Task: estimate the WC result for ordered Ba0.25Sr0.75S [Cmmm] (remark: doubtful: it includes the strain energy of another functional's geometry).
Answer: enthalpy of formation -2.18 eV/atom

Q: What does HSE06 give for ZrNb3C3 (zirconium niobium carbide) [R3m]?
A: The enthalpy of formation is -0.69 eV/atom.

Task: estimate the r2SCAN+SOC result for CdGa4Bi4Se (cadmium gallium bismuth selenide) [R3m].
Answer: enthalpy of formation -0.14 eV/atom

Task: estimate the r2SCAN+D3(BJ)-ATM result for In4C3 (indium carbide) [R-3m].
Answer: enthalpy of formation 0.84 eV/atom